Calculations on the gas-phase formation of SiH2ClCH3 and AlH2(CH3) from SiHCl(CH3)2 and AlH3 via ligand exchange with ωB97X-D3(BJ) yield a Si-H bond length in the first product (bond formed by the reaction) of 1.48 Å, a Mayer bond order of the new Si-H bond in the first product of 0.95, a Si Hirshfeld charge (first product) of 0.35 e, a new Al–C bond length in the second product of 1.95 Å, an Al–C Mayer bond order in the second product (new bond) of 1.07 and a charge on the aluminum centre in the second product by Hirshfeld partitioning of 0.52 e.

With ωB97X-D3(BJ), we obtain for the gas-phase formation of SiH(CH3)3 and GeH3Cl from SiCl(CH3)3 and GeH4 via ligand exchange a Si-H bond length in the first product (bond formed by the reaction) of 1.49 Å, a Mayer bond order of the new Si-H bond in the first product of 0.94, a Si Hirshfeld charge (first product) of 0.36 e, a new Ge–Cl bond length in the second product of 2.15 Å, a Ge–Cl Mayer bond order in the second product (new bond) of 1.01 and a charge on the germanium centre in the second product by Hirshfeld partitioning of 0.33 e.

With ωB97X-D3(BJ), we obtain for gas-phase abstraction from SiH(CH3)3 by atomic bromine to form Si(CH3)3 and HBr a r(Si–H) of the reacting bond in the first reactant of 1.49 Å, a BO_Mayer(Si–H) of the reacting bond in reactant 1 of 0.94 and a q(Si) (Hirshfeld, reactant 1) of 0.36 e.

Calculations on the second transition state in the aqueous cleavage of the Si-H bond of SiH(CH3)2-H (a cluster model of hydrogen-rich SiC or SiCO) by OH⁻ (3 further explicit waters, etchant at 1 mol/L, associative path; at this point: Si-H breaks) with B3LYP-D4/C-PCM yield a Si–H(leaving group) distance of 2.250 Å and an absolute value of the imaginary frequency of 206 cm^-1.

With B3LYP-D4/C-PCM, we obtain for the second transition state in the aqueous cleavage of the Si-H bond of SiH2(OH)-H by water (3 further explicit waters, in pure water, associative path; at this point: Si-H breaks and H transfer) a Si–H(leaving group) distance of 1.703 Å and an absolute value of the imaginary frequency of 1014 cm^-1.

With B3LYP-D4/C-PCM, we obtain for the intermediate in the aqueous oxidation of the Si-H bond of SiH2(GeH3)-H (a cluster model of SiGe) by H2O2 with F⁻ (3 further explicit waters, etchant at 1 mol/L, its parts already together, multistep oxidation; at this point: adduct) a Si–H(leaving group) distance of 1.490 Å, a Si-O bond length (entering group) of 1.912 Å and a new bond–leaving group bond angle of 91 °.

With ωB97X-D3(BJ), we obtain for the transition state for the gas-phase ligand-exchange reaction SiHCl2CH3 + Al(CH3)3 → SiCl2(CH3)2 + AlH(CH3)2 (on the singlet potential energy surface) a length of the Si-H bond being cleaved of 1.61 Å, a bond order (Mayer) of the Si–H bond undergoing cleavage of 0.50, a length of the Al-C bond being cleaved of 2.11 Å, a bond order (Mayer) of the Al–C bond undergoing cleavage of 0.55, a forming Si–C bond length of 2.16 Å and a Mayer bond order of the forming Si-C bond of 0.63.

Calculations on the second transition state in the aqueous cleavage of the Si-H bond of SiH(SiH3)(OH)-H (a cluster model of silicon) by HF2⁻ (3 further explicit waters, etchant at 1 mol/L, associative path; at this point: Si-H breaks and H transfer) with B3LYP-D4/C-PCM yield a Si–H(leaving group) distance of 1.800 Å and an absolute value of the imaginary frequency of 425 cm^-1.

Calculations on the second transition state in the aqueous cleavage of the Si-H bond of Si(SiH3)3-H (a cluster model of silicon) by OH⁻ (1 further explicit water, etchant at 1 mol/L, associative path; at this point: Si-H breaks and H transfer) with B3LYP-D4/C-PCM yield a Si–H(leaving group) distance of 2.459 Å and an absolute value of the imaginary frequency of 193 cm^-1.

Calculations on the homogeneous gas-phase reaction in which SiH2(CH2CH3)(N(CH3)2) exchanges a ligand with Zn(C2H5)2 to yield SiH(CH2CH3)2(N(CH3)2) and ZnH(C2H5) with ωB97X-D3(BJ) yield a r(Si–H) of the reacting bond in the first reactant of 1.50 Å, a BO_Mayer(Si–H) of the reacting bond in reactant 1 of 0.94, a q(Si) (Hirshfeld, reactant 1) of 0.35 e, a reacting Zn-C bond distance in reactant 2 of 1.96 Å, a BO_Mayer(Zn–C) of the reacting bond in reactant 2 of 0.97 and a Hirshfeld charge at the Zn center of the second reactant of 0.48 e.

With B3LYP-D4/C-PCM, we obtain for the second transition state in the aqueous cleavage of the Si-H bond of Si(SiH3)(OH)2-H (a cluster model of silicon) by HF2⁻ with NH4⁺ (3 further explicit waters, etchant at 1 mol/L, its parts already together, associative path; at this point: Si-H breaks and 2 H transfers) a Si–H(leaving group) distance of 1.779 Å and an absolute value of the imaginary frequency of 979 cm^-1.